Calculated properties

| Formula | Space group | Case | Method | Remark | Result |
|---|---|---|---|---|---|
| clean monoclinic HfO2(001) slab | - | surface O atom (bonded to 2 Hf, and to Ta of the adsorbate; 0.1 Å above the adsorbate-free surface's top heavy atom) beside reacted Ta(NMe2)5 (split into C8H24N4Ta (on Hf and O) and C2H6N (on Hf)), 0.95 nm⁻² coverage | HSE06 ΔSCF on r²SCAN+rVV10 geometries | its lab check passed, but had no case like this; the surface is metastable, as it has a lower form; includes a rearrangement of the slab; other products may be lower | O 1s core ionization energy (relative to the vacuum level of the surface with no adsorbate, calibrated using one experimental peak) 536.06 eV; O 1s BE shift from the substrate signal 0.02 eV |
| SiC (silicon carbide) | P6_3mc, #186 | B interstitial at an a-type TED, 4H stacking, [0001] line with b = 1/3⟨11-20⟩, glide on (1-100), lowest-energy reconstruction found for the core, single defect per 10.1 Å length of dislocation | DFT-r2SCAN | not checked against measurements | +1/0 charge-state transition energy at the dislocation core, referenced to the bulk valence band edge 0.95 eV; 0/-1 charge-state transition energy at the dislocation core, referenced to the bulk valence band edge 1.34 eV; (+3/+2) transition level above the bulk valence band maximum for the defect in bulk material 0.50 eV; (+2/+1) transition level above the bulk valence band maximum for the defect in bulk material 1.14 eV; (+1/-1) transition level above the bulk valence band maximum for the defect in bulk material 2.16 eV |
| LaF3(0001) | - | reaction La(dmae)* + F* + Hdmae(g) → La(dmae)2* + HF(g) (dmae = 2-dimethylaminoethoxide) at a top La atom (originally bonded to 9 F), 1.33 nm² cell | RPBE//r²SCAN+rVV10 | not checked against measurements; a state may be metastable; crowded by its periodic images | ΔE_uptake of the ligand 1.05 eV |
| 3C-gallium(III) phosphide | - | native phosphorus interstitial, total magnetization (μB): 0 for q = +1, 1 for q = 0, metastable minimum for q = 0 | DFT-HSE06 | the carrier changes its orbital on the way; from an extrapolated curve; such barriers missed their lab check, and real ones can be far lower | classical barrier to hole trapping by the defect in charge state 0, from configuration-coordinate curves 1.30 eV |
| bilayer of GaSe-type Ga2SSe (Se-Ga-Ga-S from the bottom) on SnS2 in AbC BaaB stacking | - | stacking listed bottom to top, anions in uppercase, layers strained to a common in-plane lattice constant | HSE06 on r²SCAN+rVV10 geometries | not checked against measurements | calculated band gap 1.4 eV |
| Mo(110) with no preadsorbed species | - | band of the antisymmetric deformation of CH3 bonded to Mo and Si (mixed with the umbrella of CH3 bonded to Mo and Si; the lower in wavenumber of 2 such; one mode per cell) at the reacting site after the step SiHMe3 → SiMe3* + H*, computational cell 1.1 nm² in area | r²SCAN+rVV10 | the product may have lower forms | band composition (share of the assigned motion) 76 % |
| gaseous CoEt(CO)4⁺ | - | doublet, cation of: tetracarbonyl(ethyl)cobalt | ωB97X-D3(BJ) | - | min. Hirshfeld spin on one CO ligand 0.00; highest Hirshfeld spin population among the CO ligands 0.03 |
| CuAu-I ordered In0.5Ga0.5As | P-4m2, #115 | gallium vacancy paired with tellurium on the arsenic site, ordered alloy, ground-state structure in each charge state | DD-r²SCAN | not checked against measurements | lowest eigenvalue of the elastic dipole tensor in charge state -2, with the Fermi level at the VBM (positive for lattice expansion) -2.5 eV; intermediate principal component of the defect elastic dipole in charge state -2, Fermi energy at the valence-band maximum, positive for a defect that expands the host -2.2 eV; largest elastic dipole eigenvalue at charge -2, Fermi energy at the valence-band maximum (positive if the lattice expands) 0.9 eV |
| hexagonal La2O3 | P-3m1 | Hf on La's site next to interstitial H, charge -1, spin 1/2, about Cs symmetry, nucleus: La with 7 O at 2.32 to 2.79 Å, 3.86 Å from the atom with the most spin, mean of 2 alike | PBEsol on HSE06 geometries | hardly checked against measurements for such a metal; a lower, rearranged state exists; the cell is far too small for this state; the orbital term is left out, and may be large; the isotropic part lacks core polarization | ¹³⁹La isotropic hyperfine coupling constant 21.3 MHz; ¹³⁹La dipolar hyperfine term A_dip (A∥ = A_iso + 2A_dip) -0.39 MHz |
| H2* dissociation to 2 H* on Ir(111) + 2.5 Me-amd/nm² | - | 1.61 nm² cell, Me-amd: N,N'-dimethylacetamidinate | harmonic transition-state theory on RPBE//rev-vdW-DF2 | the saddle is mainly another motion than the bond's breaking | log10 of the rate constant of the forward reaction in s⁻¹ at 200 °C 10.8; log10 of the rate constant of the forward reaction in s⁻¹ at 300 °C 11.0; log10 of the rate constant of the forward reaction in s⁻¹ at 400 °C 11.2; log10 of the reverse rate coefficient in s⁻¹ per surface site at 300 °C, for unit coverages of the reacting species 7.5; log10 of the reactive sticking probability at 300 °C, assuming no blocking by the layer -2.8 |
| reaction Ru(CH2CHCH2)2(cod)(g) + 3 HCHO(g) → Ru(s) + 7 C2H2(g) + 3 CO(g) + 7 H2(g) | - | cod: 1,5-cyclooctadiene | CCSD(T) with measured sublimation enthalpies | - | reaction enthalpy ΔH at T = 298 K 14.52 eV |
| Ag substituting for Ni at the Σ3 (111)[1-10] symmetric tilt grain boundary in CsCl-type NiAl | - | 7.04 solute atoms per nm² | DFT-r2SCAN | - | minimum Ag-Ni distance 2.55 Å; minimum Ag-Al distance 2.59 Å; net Bader charge of the Ag solute atom -1.35 e; Δδn (normal expansion, relative to clean GB) 0.57 Å |
| a-InGaZnO (In:Ga:Zn = 2:3:1) | - | O atom (bonded to 1 In, 1 Ga and 1 Zn; 4.00 Å from the defect) at interstitial H (charge +1; as a hydroxyl; nearest metals Ga at 2.4 Å, Ga at 2.6 Å, In at 2.7 Å, Ga at 2.8 Å and Ga at 3.0 Å) | LAK on r²SCAN geometries | such values missed their lab check; a learned potential made the glass | ¹⁷O C_Q 4.18 MHz |
| Cd-doped Ge (Fd-3m, 3.12 at.% substitutional Cd, 1.4×10²¹ cm⁻³) | - | neutral dopants in a periodic supercell, undoped r2SCAN lattice parameters, without SOC, CBM taken at L | LAK on r²SCAN geometries | the same calculation in HSE06 missed its lab check | Burstein–Moss shift of the undoped host at the same hole concentration in the rigid-band approximation 1.239 eV; hole optical mass from rigid-band filling of the pure host to the same carrier concentration 0.372 m₀; unscreened free-carrier plasma energy from rigid emptying of the undoped host's valence bands to the same hole concentration 3.18 eV |
| AlH(CH3)2(a) → Al(CH3)2(a) + H(a) on Al-terminated Al3Ta(110) predosed to a coverage of 8.6 Cl atoms/nm² | - | slab area 1.4 × 10⁻¹⁴ cm² per cell | RPBE//rev-vdW-DF2 | the layer has a lower arrangement that the search missed; the surface itself rearranges; counts from the reactant's rearranged layer; may include a further rebuilding of the surface; the barrier may be too low, as DFT didn't follow the whole path; it binds differently on the clean surface | TS energy shift, covered minus clean surface, gas-referenced 0.98 eV |
| migration of cobalt in the plane of the coincidence interface between Cu(111) and the N-terminated (111) face of TiN | - | lattices matched 4:3 by surface cells, in-plane rotation 30°, TiN lattice strained to fit by -2.4% and -2.4% | RPBE | the same calculation in r2SCAN missed its lab check; an idealized interface | ΔE_seg (reference: most stable solute site in bulk Cu, negative = segregation favored) -0.31 eV |
| N5 Ta4 | I4/m, #87 | oxygen interstitial, H2O/H2 atmosphere at 1 bar per gas, in the absence of compound formation | r²SCAN+rVV10 on rescaled r²SCAN geometries | not checked against measurements | log10 of the oxygen solubility (atoms per host atom) at 100 °C -40.4; log10 of the oxygen solubility (atoms per host atom) at 400 °C -23.5; log10 of the oxygen solubility (atoms per host atom) at 800 °C -15.5 |
| Pt(PF3)4 adsorbed on Pt(111) | - | - | detailed balance with unit sticking on rev-vdW-DF2 | this method missed its lab check on binding energies | log10 of the rate constant for desorption in s⁻¹ at 200 °C 11.9; log10 of the rate constant for desorption in s⁻¹ at 300 °C 12.8; log10 of the rate constant for desorption in s⁻¹ at 400 °C 13.4 |
| alpha-quartz GeO2 | P3121 | F on O's site next to Y on Ge's site, charge -2 | DFT-r2SCAN | - | QTAIM charge of a single Ge atom 2.3 Å away from the defect centre 1.36 e; O Bader charge (mean of 2 atoms, 2.6 Å from defect centre) -1.29 e; QTAIM charge of a single Ge atom 2.9 Å away from the defect centre 2.55 e; O Bader charge (mean of 2 atoms, 2.9 Å from defect centre) -1.29 e; QTAIM charge of a single O atom 3.3 Å away from the defect centre -1.26 e; O Bader charge (mean of 2 atoms, 3.4 Å from defect centre) -1.27 e |
| wurtzite GaN | P63mc | As on N's site next to interstitial N, net spin 0 μB at charge +1 and 1 μB at charge 0, in a metastable form at charge +1 | r²SCAN + one-dimensional multiphonon theory with HSE06 coupling | the pair isn't bound at some charges; other routes probably dominate; such values missed their lab check badly, and real capture can be far faster | direct nonradiative multiphonon electron capture cross section at T = 300 K, initial charge state +1 2.6e-20 cm²; direct NMP hole capture cross section, 300 K, charge state 0 7.7e-18 cm² |
| Al(CH3)3 + CF3 → Al(CH2)(CH3)2 + CHF3 (abstraction, gas phase) | - | - | PBE0-D3(BJ)//ωB97X-D3(BJ) | - | ΔrH(298 K) -26.0 kJ/mol |
| bare amorphous Al2O3 | - | C atom (bonded to H and 2 C; C-C 1.39 Å) of intact adsorbed pyridine, coverage 0.90 per nm² | PBEsol ΔSCF on r²SCAN+rVV10 geometries | not checked against measurements; one small patch, and a learned potential made the glass; a bond of the surface opens; less sure, as electrons probably drifted into a level that the hole pulls down | core-level C 1s binding-energy shift (relative to C bonded to H and 2 C in gaseous pyridine, 1.39 and 1.39 Å from its heavy neighbours) 1.25 eV |
| rhombohedral perovskite lanthanum aluminum oxide | - | fluorine on the oxygen site | DFT-r2SCAN | - | nearest-neighbour F–Al distance, charge state +1 2.01 Å; off-centre displacement of the F atom at charge +1 0.01 Å |
| Mo3Si (trimolybdenum silicide) | Pm-3n, #223 | indium diffusion via vacancies, substituting for Mo, as a complex with a vacant Mo site | RPBE on r²SCAN geometries | not checked against measurements | vacancy–solute binding energy, positive for attraction 1.62 eV |